MACE-MPA-0 (machine-learned potential) predicts that Nb₃AlC₂ (space group No. 194) has a V/N of 13.7 Å^3/atom.